crystal & case & functional & average Ag–O(carboxyl) bond length [Å] & mean Ag–OH bond distance [Å] & number of H-bonds donated to outer-shell waters & number of hydrogen bonds accepted from outer-sphere water molecules \\
\hline
[Ag(C$_{3}$H$_{2}$O$_{4}$)(OH)]²⁻ in aqueous solution & linear, singlet, ligand bound by 1 carboxyl O; ligand, in any protonation state: malonate & B3LYP-D4/C-PCM with 12 explicit outer waters & 2.138 & 2.121 & 0.00 & 10 \\